DFT results

| formula | symmetry | case | method | remark | substitutional energy [eV] |
|---|---|---|---|---|---|
| Cu2SnTe3 | Cm, monoclinic | Mg on the Sn site (Mg_Sn), 1/5 substitution | r2SCAN | - | -1.4 |
| calcium pyroniobate (Ca2Nb2O7) | Fd-3m, cubic | Sn on the Nb site (Sn_Nb), 1/8 substitution | r2SCAN | - | 5.2 |
| Ag2Te2Se | P-1, triclinic | Pb on the Ag site (Pb_Ag) (next to 3 Ag and 5 Te), 1/12 substitution | r2SCAN-L | doubtful: it includes the strain energy of another functional's geometry | -0.2 |
| InGa2Al5As8 | Cm, monoclinic | Zn on the Al site (Zn_Al) (site 1 of 5), 1/10 substitution | HSE06 | doubtful: it includes the strain energy of another functional's geometry | 1.5 |